DFT results

With r2SCAN+rVV10, we obtain for a Mg adatom on Au(100) an energy change on swapping places with a surface atom of -0.162 eV.
With r2SCAN+rVV10, we obtain for an In adatom on Al(100) an energy change on swapping places with a surface atom of 0.526 eV.